Calculations on In2Ti3TeO12 [P2] with r2SCAN yield a shear modulus G of 84 GPa and an elastic modulus (E) of 216 GPa.

Calculations on VHfF6 [Fm-3m, no. 225] with r²SCAN+U yield a density of 4.22 g/cm^3 and an energy relative to competing phases of 0 meV/atom.